Calculated properties

amorphous InGaZnO4, Zn atom (with a share of the trapped electrons; neighbours O at 2.01 and 2.12 Å; nearest metal Zn at 2.44 Å; 1.78 Å from the defect) at an O vacancy (charge 0; the missing O was bonded to 1 Ga and 2 Zn; nearest metals Zn at 1.8 Å, Zn at 2.4 Å, Ga at 3.5 Å, Zn at 3.6 Å and Zn at 3.6 Å) / r²SCAN (remark: a learned potential made the glass; it may ionize in a larger cell; includes a lasting rearrangement of the glass) / additional s electron count in the atom's sphere compared with its defect-free value: 0.20